Computed values

crystal & space group & theory & mean distance from the P site to its 4 nearest neighbours [Å] \\
\hline
indium gallium aluminum phosphide InGaAl6P8 & Cm & HSE06 & 2.392 \\
CsPF4 & C2 & r2SCAN & 1.700 \\